Calculated properties

At the r²SCAN level, CoPt$_{12}$Cu$_3$ (P4/mmm, no. 123) shows a log moment slope with log volume of 0.36 and a hydrostatic bulk modulus of 245 GPa. According to r²SCAN, Eu$_2$In (Pnma, no. 62) has a resistivity times mean free path along worst axis of 52.2 ×10⁻¹⁶ Ω m². According to r²SCAN, Ta2Mo3 (R-3m) has a formation energy of -0.19 eV per atom. At the r2SCAN+rVV10 level, CaSn$_2$As$_2$ (R$\bar{3}$m, no. 166) shows a permittivity at 633 nm (ε1) of 19 and a permittivity at 633 nm (ε2) of 14. According to r2SCAN+rVV10, Ca2PdSb2 (C2/m) has a colour CIELAB (L*) of 69, a colour CIELAB (a*) of 2, a colour CIELAB (b*) of -4 and a colour CIELAB (C*) of 4. At the r²SCAN level, HfZrNiCu (Amm2, no. 38) shows a formation energy of -0.29 eV per atom. At the r²SCAN level, ZrRu3C (Pm-3m) shows a field gradient Vzz (Zr) of 0.00 ×10²¹ V/m², a field gradient Vzz (Ru) of -2.70 ×10²¹ V/m², a field gradient's asymmetry (Ru) of 0.00, a quadrupole coupling size (Ru) of 30.0 MHz, a highest NQR line (Ru) of 8.99 MHz and a field gradient Vzz (C) of 0.00 ×10²¹ V/m². At the r2SCAN+rVV10 level, NiB$_{12}$H$_{12}$ (C2/c, no. 15) shows an energy above hull of 0.0 meV/atom, a cohesive energy of 4.48 eV/atom and a density of 1.44 g/cm³. At the r²SCAN level, ScWCr$_4$ (F$\bar{4}$3m, no. 216) (remark: metallic, and in good metals electrons carry most of the heat) shows a bulk over shear modulus of 2.64, a longitudinal sound speed of 6.20 km/s, a transverse sound speed of 3.11 km/s, a mean sound speed of 3.49 km/s, a Debye temperature of 435 K and a minimum lattice thermal conductivity of 1.2 W/(m K). According to r2SCAN+U+rVV10, FeCl$_3$F$_4$ (P$\bar{1}$, no. 2) has a formation energy of -1.37 eV per atom. According to r²SCAN, FeNi$_3$Zn$_2$ (P4/mmm, no. 123) has a mean Bader charge (Fe) of 0.40 e, a mean Bader charge (Ni) of -0.27 e and a mean Bader charge (Zn) of 0.21 e. According to r²SCAN, HfMnAs$_2$ (P$\bar{3}$m1, no. 164) has a formation energy of -0.80 eV per atom.